Formula  Symmetry  Case  Functional  Result
ordered Hg0.5Zn0.5Se  P3m1, no. 156  +0.8% biaxial strain in the (0001) plane  r²SCAN  lattice constant a 4.203 Å; lattice constant c 34.42 Å; density 6.683 g/cm³; mean distance to the nearest neighbour 2.535 Å; shortest distance from Hg to its first shell of neighbours 2.636 Å; longest distance from Hg to its first shell of neighbours 2.654 Å
Sc2GaN3  Immm  +1.2% uniaxial strain along [100]  GGA-PBEsol  lattice constant a 3.148 Å; lattice constant b 4.447 Å; lattice constant c 9.215 Å; density 5.191 g/cm³; mean distance to the nearest neighbour 2.183 Å; shortest distance from Ga to its first shell of neighbours 2.173 Å